Computed values

Task: estimate the RPBE ΔSCF on r²SCAN+rVV10 geometries result for an S atom (bonded to H and C, and to 2 Ru of the surface) of intact adsorbed PhSH on pristine ruthenium (0001) substrate (coverage 0.99 per nm²) (remark: not checked against measurements; at best metastable, as a reacted form is lower).
Answer: core-level S 2p3/2 binding-energy shift (relative to S bonded to H and C in gaseous PhSH, after adding the adsorbate-free surface's work function) -0.36 eV

Q: What does HSE06 give for the Au interstitial (Au$_\text{i}$) in alpha-quartz silica in #154 (net spin 1 μB at charge +2 and 0 μB at charge +1)?
A: The mass-weighted structural difference ΔQ = (Σ m$_i$ ΔR_i²)^½ between charge states +2 and +1 is 3.05 amu^½ Å and the largest shift in atomic position between the relaxed +2 and +1 charge states is 0.30 angstrom.

Q: What does r²SCAN+rVV10 give for the reaction Si-O + HBr → Si-Br + H-O of one molecule with one Si-O bond in Si$_{27}$C$_{18}$O$_{45}$H$_{54}$ model of porous organosilicate glass (SiCOH) with two methyls for every three silicon atoms (at one 1.61 Å bond picked as typical, with the attacked Si bonded to 4 O, and the leaving O to 2 Si at an angle of 143° to the bond) (remark: the glass is a bond-switching model)?
A: The computed zone-center band gap of the bare supercell before adding the molecule is 6.22 eV, the computed Γ-point band gap of the supercell in the pre-reaction complex is 6.16 eV and the computed product-state energy gap of the cell at the Gamma point is 6.14 eV.

Q: What does ωB97X-D3(BJ) give for the oxidative-addition channel of the gas-phase Ir(acac)(CO) + SiH$_2$Cl$_2$ reaction leading to Ir(SiH$_2$Cl)(acac)Cl(CO) (acac: acetylacetonate)?
A: The entropy of reaction at 298 K and 1 bar is -174.2 J/(mol K) and the vibrational zero-point term in Δ$_r$H is 3.4 kJ mol⁻¹.